Calculations on ZrGe3O8 (P2) with DFT (LDA) (remark: doubtful) yield a hole effective mass m_h* harmonically averaged over directions of 2.253 m_e.
With hybrid DFT (HSE06), we obtain for the ZrIrCu (100) surface (Cmcm, no. 63) (6.3 Å film) a computed band gap of 0.00 eV.